sapphire (Al₂O₃), point defect Pt_Al, charge +2, spin 1/2, about C1 symmetry, nucleus: Al with 6 O at 1.84 to 1.97 Å, 3.35 Å from the atom with the most spin
functional: PBEsol on HSE06 geometries
remark: the isotropic part lacks core polarization
²⁷Al isotropic hyperfine coupling constant: -6.79 MHz
²⁷Al anisotropic hyperfine constant b (A∥ = a + 2b): 0.44 MHz

wurtzite AlN, point defect Cr_Al, charge -2, spin 5/2, about C3v symmetry, nucleus: Al with 4 N at 1.81 to 1.92 Å, 3.09 Å from the atom with the most spin, mean of 6 alike
functional: HSE06 hybrid DFT
remark: the isotropic part lacks core polarization
²⁷Al isotropic hyperfine coupling constant: 1.87 MHz
²⁷Al anisotropic hyperfine constant b (A∥ = a + 2b): 0.57 MHz